{"formula": "Sc4SeTe2", "sg": "R-3m", "xc": "mBEEF", "remark": "doubtful: it includes the strain energy of another functional's geometry", "ΔEf [eV atom⁻¹]": -1.1}